Simulation summary

Crystal	Space group	Case	Functional	Distance from the Sc atom to its nearest neighbour, As (charge 0) [Å]	Displacement of the Sc atom from the lattice site (charge 0) [Å]
Ga7AlAs8	F-43m	Sc on Al's site, an ordered alloy	HSE06	2.58	0.07